First-principles data

crystal; symmetry; theory; result
monoclinic Li2RbPSe3S; Cm, No. 8; r²SCAN+D4; formation energy -1.00 eV/atom
monoclinic BaCaAg4S4; C2/m, No. 12; HSE06 hybrid DFT; calculated band gap 1.73 eV